Simulation summary

Compound	System	Method	Remark	Result
an O vacancy with added N near the interface of amorphous SiO2 on amorphous InGaZnO4	6.4 Å into the amorphous InGaZnO4 from interface 1	HSE06 hybrid DFT	one site in one model; this method missed its lab check	isotropic 14N hyperfine parameter at the most spin-polarized atom in charge state 0 28.5 MHz
an O vacancy with added NH near the interface of amorphous Al2O3 on amorphous InGaZnO4	6.4 Å into the amorphous InGaZnO4 from interface 1	HSE06 hybrid DFT	one site in one model; the passivant doesn't stay bonded at the defect; this method missed its lab check	isotropic 14N hyperfine parameter at the most spin-polarized atom in charge state +4 13.8 MHz